reaction Ru(EtCp)(dmpd)* → Ru(cyclo[C(CHCH3)CHCHCHCH])(dmpd)* + H* on Ru(0001) precovered with 0.6 dmpd per nm², 1.59 nm² cell, dmpd: 2,4-dimethylpentadienyl by RPBE//rev-vdW-DF2 (remark: it binds differently on the clean surface) → ΔE_TS relative to the clean surface (gas-phase reference for both) 0.37 eV
uncovered Pt(111) surface, reaction MoO2Cl* → MoO2* + Cl* (further dissociation; following MoO2Cl2 → MoO2Cl* + Cl*; the grafted Mo is bonded to three Pt of the surface), A = 1.07 nm² per surface cell by r2SCAN+rVV10 (remark: not checked against measurements; its electronic state is in doubt) → reaction energy, E(products) − E(reactants) 0.54 eV, best-site reaction energy to the product, among the sites sampled 0.46 eV
bare MgO(100), etch step SOCl2(g) → Cl (on 1 Mg) + SOCl (on 2 Mg and 1 O) (SOCl2 breaking its S-Cl bond), 1.41 nm² cell by r2SCAN+rVV10 (remark: not checked against measurements) → adsorption energy ΔE_ads of the unreacted species (more negative = more strongly bound) -0.79 eV, reaction energy ΔE_r (product relative to isolated reactants) -1.47 eV
HfO2 in the polar orthorhombic Pca2_1 structure with Mo replacing 6.25% of the cations and 3.12% of the cation sites left empty for charge compensation, σ = 0, single SQS configuration, Hf29Mo2O64 by r2SCAN+rVV10 (remark: not checked against measurements) → bulk modulus K (VRH) 191 GPa, G_VRH 107 GPa
rutile TiO2 with 1 Mg for Ti and 2 Ta for Ti in 16 formula units, lowest arrangement found, stress-free, space group Cm, the ideal rutile cell's axes a ≤ b by DFT-LDA (remark: not checked against measurements; the rutile cell can't hold a distortion that may lower it) → lattice parameter a 4.580 Å, unit-cell edge length b 4.580 Å, length of lattice vector c 2.942 Å, V_f.u. 30.85 Å3, maximum absolute deviation of the lattice angles α, β, γ from 90° 0.1 °
bixbyite indium oxide, aluminum on the indium site (Al_In), In site with S6 symmetry, charge state +2 by HSE06 hybrid DFT (remark: rough, as an atom is too loosely held to be harmonic) → on-site IFC of Al (softest axis) 7.7 eV/Å², on-site IFC of Al (intermediate axis) 19.2 eV/Å², on-site IFC of Al (stiffest axis) 25.3 eV/Å²
gas-phase abstraction Ru(EtCp)(dmpd) + CH3 → Ru(cyclo[C(CHCH3)CHCHCHCH])(dmpd) + CH4, dmpd: 2,4-dimethylpentadienyl by PBE0-D3(BJ)//ωB97X-D3(BJ) (remark: the same calculation in ωB97M-V missed its lab check on transition metals' reaction enthalpies) → Δ_rH(298 K) -66.3 kJ mol⁻¹
indium gallium oxide (amorphous, 3 In per 1 Ga), O atom (bonded to 3 Ga; 3.65 Å from the defect) at an O vacancy holding two H (charge 0; as two H on metals; the missing O was bonded to 2 In and 2 Ga; nearest metals Ga at 2.1 Å, In at 2.1 Å, Ga at 2.2 Å, In at 2.5 Å and Ga at 3.3 Å) by r2SCAN meta-GGA (remark: not checked against measurements; a learned potential made the glass; with the core hole its sign may differ) → initial-state contribution to the O 1s binding energy shift from the average over O atoms in the defect-free film 0.79 eV, initial-state O 1s core-level binding energy shift relative to the same atom in the defect-free structure 0.01 eV
bare amorphous InGaZnO4, F atom (in CF; bonded to C) of reacted CF2 (split into CF (on Ga and O) and F (on Ga and Zn)), coverage 0.86 per nm² by r2SCAN ΔSCF on r2SCAN+rVV10 geometries (remark: not checked against measurements; one small patch, and a learned potential made the glass; other products may be lower) → initial-state term of ΔE_B(F 1s) relative to F attached to C in CF2 gas 0.43 eV
second transition state in the aqueous cleavage of the Ge-O bond of GeCl2(OH)-OGeH3 (a cluster model of GeO2) by acid hydrolysis with H3O⁺, 3 further explicit waters, etchant at 1 mol/L, associative path; at this point: H transfer by B3LYP-D4/C-PCM → Ge–O_LG distance (LG: leaving group) 1.833 Å, magnitude of the imaginary vibrational frequency 290 cm⁻¹
gas-phase dissociative electron attachment e⁻ + InMe2(nBu) → InMe(nBu) + CH3⁻ by r2SCAN-D4//ωB97X-D3(BJ) (remark: not checked against measurements) → reaction threshold energy from thermochemistry at 0 K 2.55 eV
ordered Hf0.5Zr0.5O2 [Pc, monoclinic], aluminum–hydrogen defect pair (Al_Zr–H_i), orthorhombic (polar), alternately stacked (001) planes of Hf and Zr, defect charge 0, C1 point symmetry by RPBE at r2SCAN's lattice (remark: further local modes may be missing) → d(H–O) at the defect 0.987 Å, H···O distance from the defect H atom to the nearest acceptor it points toward 1.804 Å
dissociative attachment process e + BiOF → O⁻ + BiF in the gas phase by B2GP-PLYP-D3(BJ)//ωB97X-D3(BJ) (remark: not checked against measurements) → reaction threshold energy from thermochemistry at 0 K 2.35 eV
gas-phase ion-pair formation e⁻ + SnF4(thf) → SnF4⁻ + THF⁺ + e⁻, thf: tetrahydrofuran by ωB97M-V//ωB97X-D3(BJ) (remark: not checked against measurements) → reaction threshold energy from thermochemistry at 0 K 7.82 eV
AlN(10-10), with one NH2 on each top Al and one H on each top N, reaction N-AlEt2* + N2H4 → N-AlEt(NHNH2)* + C2H6 (co-reactant's ligand exchange; following N-H* + AlEt3 → N-AlEt2* + C2H6; the grafted Al is bonded to one N and one NH2 of the surface), 0.93 nm² cell by ωB97M-V//r2SCAN+rVV10 (remark: not checked against measurements) → E_ads of the unreacted molecule (negative = bound) -0.53 eV, reaction energy after desorption of the gaseous product, relative to the separated reactants -0.86 eV, reaction energy for the lowest-energy site found, between separated reactants and separated products -1.23 eV, E_rxn with the gaseous product still adsorbed, relative to the separated reactants -1.06 eV, energy of desorption of the gaseous product 0.19 eV
pair of neutral Tc and Sb atoms in vacuum, pair energy minus the sum of the isolated-atom energies, lowest state found by scalar-relativistic PBE0 (remark: not checked against measurements) → pair potential V(r) at r = 0.35 Å 8526.2 eV, pair potential V(r) at r = 0.4 Å 5857.9 eV, pair potential V(r) at r = 0.45 Å 4211.5 eV, pair potential V(r) at r = 0.5 Å 3129.2 eV, pair potential V(r) at r = 0.6 Å 1795.3 eV, pair potential V(r) at r = 0.7 Å 1032.2 eV
graphitic-like hexagonal AlN (planarity enforced) with all-La cation columns along c making up 8.33% of the cation sites, Al44La4N48 cell at its equilibrium lattice parameters by r2SCAN+rVV10 → Bader charge of Al (average) 2.52 e, Bader charge of La (average) 1.79 e, Bader charge of N (average) -2.46 e
gaseous HfF(NMe2)3, name: tris(dimethylamido)fluorohafnium by PBE0-D3(BJ)//ωB97X-D3(BJ) (remark: not checked against measurements) → first vertical ionization energy 7.65 eV, adiabatic ionization potential 7.07 eV
Na-Sc co-doped h-BN-like ZnO (4.17% Na, 4.17% Sc of cation sites), constrained to be planar, σ = 0, single SQS configuration, Zn44Na2Sc2O48 by HSE06 on r2SCAN+rVV10 geometries (remark: not checked against measurements) → VBM relative to wurtzite, aligned at the anions 0.00 eV, conduction band minimum relative to that of the wurtzite phase, anion-aligned 0.05 eV
amorphous In-Ga-Zn oxide (In:Ga:Zn = 5:1:6), O atom (bonded to 3 In and 1 Zn; 3.76 Å from the defect) at interstitial H (charge -1; as a hydroxyl; nearest metals Zn at 2.4 Å, In at 2.6 Å, In at 2.8 Å, In at 2.9 Å and In at 3.1 Å) by LAK on r2SCAN geometries (remark: such values missed their lab check; a learned potential made the glass; metals trap two of the electrons, and in HSE06 such forms are almost never as stable as charge +1; includes a lasting rearrangement of the glass) → C_Q(¹⁷O) 2.61 MHz
methylated amorphous SiO2 (a model of SiOCH), with 2.8 Si-CH3 and 1.4 OH per nm², carrying the product of O-H* + RuCp2 → O-Ru(C5H5)* + CpH, reaction Ru(C5H5)* + H2 → RuH* + CpH, 1.45 nm² periodic slab, gas held at 10 Pa by transition-state theory on rev-vdW-DF2//r2SCAN+rVV10 (remark: not checked against measurements; a lower path may exist; a spin crossing wasn't calculated; its electronic state is in doubt; one patch of a glass that a learned potential made; the slab may have a lower form; with estimated vibrations) → Arrhenius activation energy for reaction from the adsorbed state (250 °C) 1.39 eV, log10[k(250 °C)/s⁻¹] for the adsorbed precursor state reacting -0.3, log10(k_−1/s⁻¹) for the reverse step at 250 °C 3.5, log10 of the site-normalized forward reaction rate in s⁻¹ at 250 °C, treating the reaction as irreversible -7.6
In-Ga-Zn oxide (amorphous, 2:1:1 metal atomic ratio), Ga atom (bonded to 5 O; 3.92 Å from the defect) at an O vacancy (charge +2; the missing O was bonded to 2 In, 1 Ga and 1 Zn; nearest metals Zn at 2.2 Å, Ga at 2.4 Å, In at 2.4 Å, In at 2.6 Å and Zn at 3.5 Å) by r2SCAN meta-GGA (remark: not checked against measurements; a learned potential made the glass; without the cell's charged background, about 0.2 eV higher per unit of positive charge; with the core hole its sign may differ) → initial-state contribution to the Ga 1s binding energy shift from the average over Ga atoms in the defect-free film 0.17 eV, initial-state Ga 1s core-level binding energy shift relative to the same atom in the defect-free structure 0.30 eV
indium gallium oxide (amorphous, 1 In per 1 Ga), Ga atom (bonded to 4 O; 1.83 Å from the defect) at an O vacancy (charge +2; the missing O was bonded to 1 In and 2 Ga; nearest metals Ga at 1.7 Å, Ga at 1.8 Å, In at 2.1 Å, Ga at 3.0 Å and Ga at 3.2 Å) by HSE06 on r2SCAN geometries (remark: such values missed their lab check; a learned potential made the glass; the sign means little, as η is near 1) → ⁷¹Ga quadrupole coupling C_Q (eQV_zz/h) -13.0 MHz
Os grown pseudomorphically on Ni(111) by rev-vdW-DF2 (remark: the same calculation in r2SCAN+rVV10 missed its lab check on wetting) → energy cost per film atom of growing monolayer 1 from strain-free bulk metal (negative when wetting is favoured) 1.00 eV, change in surface free energy from the first ML at 0 K, with the metal chemical potential set to the bulk metal 3.02 J/m2, cohesive energy per atom of the first monolayer on the substrate, including film–substrate bonding, vs. free atoms (positive = bound) 7.71 eV, energy of the substrate-capped first monolayer relative to the uncapped overlayer, per film atom 0.01 eV